DFT results

## second transition state in the aqueous cleavage of the Si-N bond of Si(NH2)3-NHSiH3 (a cluster model of silicon nitride) by water, 3 further explicit waters, in pure water, associative path; at this point: H transfer
ωB97M-V/SMD//B3LYP-D4 results
WBI of the Si–N bond to the leaving group: 0.49
intrinsic atomic orbital (IAO) charge on the Si center: 1.71 e
partial charge on the leaving nitrogen from intrinsic atomic orbital analysis: -1.02 e

## single Cu adatom at an A-type step on Cu(111) with Ta in every other edge site
r²SCAN+rVV10 results
remark: this method missed its lab check on metal adatoms; the added element's arrangement is assumed
adatom adsorption energy at the lower step edge, referenced to the isolated atom (negative if bound): -4.095 eV

## hydroxylated (1̄11) surface of monoclinic ZrO₂ with 4.5 bridging OH groups per nm², N atom (in C6H18N3Zr; bonded to 2 C and Zr, and to Zr of the surface; one of 2 alike) of the adsorbed product of the step O-H* + Zr(NMe2)4 → O-Zr(NMe2)3* + HNMe2, at a coverage of 0.75/nm²
PBEsol ΔSCF on r²SCAN+rVV10 geometries results
remark: its lab check passed, but had no case like this; the product may have lower forms
E_B(N 1s) (adsorbate-free surface E_vac = 0, calibrated to one experimental line): 402.78 eV

## cleavage of the ZrCl₃–I bond in gas-phase ZrCl₃I
PBE0-D3(BJ)//ωB97X-D3(BJ) results
remark: not checked against measurements
bond dissociation energy D_0: 3.41 eV